(2×2)-O/Ru(0001) (0.25 ML, hcp hollow), C atom (in C2H5Zn; bonded to 2 H, C and Zn) of the adsorbed product of the step ZnEt2 → ZnEt* + Et*, areal coverage of 0.99 per square nanometer by PBEsol ΔSCF on r²SCAN+rVV10 geometries (remark: not checked against measurements; the product may have lower forms) → core-level C 1s binding-energy shift (relative to C bonded to 2 H, C and Zn in gaseous ZnEt2, after adding the adsorbate-free surface's work function) -0.99 eV
TiSi2 (Fddd, no. 70), substitutional B (B_Ti) in the off-centre configuration, axes labelled so that c > b > a by LAK + defect scattering theory (remark: not checked against measurements; another form has nearly the same energy) → direction-averaged residual resistivity per atomic percent in the dilute limit 24.9 μΩ cm per at.%
wurtzite-type CoO(0001) surface with a bridging OH coverage of 5.7 nm⁻² (model of the native oxide of Co), reaction O-H* + HfCl4 → O-HfCl3* + HCl at a full inhibitor layer of aniline (bound by aniline + OH* → C6H6N* + H2O; 3.6 per nm²), cell footprint 1.40 nm² by r²SCAN+rVV10 (remark: not checked against measurements) → ΔE_rxn (separated reactants → separated products) -1.37 eV
interstitial F in amorphous InGaZnO4, at a site where it rests at charge -1 as a fluoride ion, with F bonded to Ga at 1.88 Å, In at 2.49 Å, In at 2.56 Å, Fermi level at the conduction band minimum, against ½F2 by HISS (remark: a learned potential made the glass; not checked against measurements; one site in one model) → energy required to form the defect in charge state -1 -3.50 eV
4H-SiC, interstitial manganese diffusion, path: the lowest for long-range travel within one plane, charge +2 by r2SCAN meta-GGA (remark: not checked against measurements) → activation barrier for hopping 2.37 eV, volume of migration, defined as +∂Em/∂p 2.1 Å³
Ti2N (P42/mnm, no. 136), vacancy-mediated platinum diffusion, Ti-site substitutional–vacancy pair, vacancy also on the Ti site by r2SCAN meta-GGA (remark: not checked against measurements) → impurity–vacancy binding energy (positive if attractive) 0.63 eV
free-standing (001) slab of monoclinic (P21/c) HfO2 with 6 cation layers, 2×1 cell, bare, doped with 2 La for Hf and 1 O vacancy per 53 Å² cell, dopants in the outermost cation layer by one-shot HSE06 on r²SCAN+rVV10 orbitals and geometries (remark: not checked against measurements; includes a lasting rearrangement of the host) → solution energy E_sol of La from hexagonal La2O3, with release of monoclinic HfO2 -0.881 eV per La
SiClF2 adsorbed on Si-terminated ZrSi2(021) (axes c < a < b) by rev-vdW-DF2 → net Bader charge of the adsorbate -0.51 e, ΔΦ_ads at an area of 0.92 nm² per adsorbate 0.21 eV, highest adsorbate normal-mode frequency (harmonic approximation) 889 cm^-1
bare Cu(111) slab, inhibitor layer of iodoethane (bound by EtI → C2H5* + I*), 1.48 nm² supercell, coverage of 0.7 molecules/nm² by r²SCAN+rVV10 → fractional coverage based on van der Waals radii 0.21, largest gap diameter 9.0 angstrom, mean vertical distance from the surface to the molecules' topmost atoms 3.8 angstrom
NH2/NH-terminated β-Si3N4(0001) (6.0 NH2 nm⁻², 6.0 NH nm⁻²), band of the antisymmetric N-H stretch of hydrogen-bonded NH2 bonded to Si (the higher in wavenumber of 2 such; one mode per cell) at the reacting site after the step N-MoF5* + N2H4 → N-MoF4(NHNH2)* + HF (earlier: MoF6 binds at N-H and loses F as HF; one surface proton had also moved), cell covering 1.5 square nanometres by rev-vdW-DF2 (remark: not checked against measurements; the product may have lower forms) → IR band intensity per simulation cell (electric field along the surface normal) 4.0 km/mol
fluorosilicate glass (SiOF) with 7% F (modelled as Si36F8O68), one NH3 molecule, at one cell's lowest site, centred 1.19 Å from the nearest atom of the undisturbed glass, closest contact N to Si 1.97 Å by rev-vdW-DF2 on r²SCAN+rVV10 geometries (remark: not checked against measurements; the glass is a bond-switching model) → energy of solution from the gas phase (negative if energetically favourable) -0.49 eV
(001) germanium with a nitrided GeO2 dielectric, Ge atom (bonded to 4 Ge at 2.46 to 2.57 Å; 2.0 Å into the Ge from the interface) in a stack by HSE06 hybrid DFT (remark: one small model of the interface) → net charge on Ge from ground-state IAO population analysis -0.03 e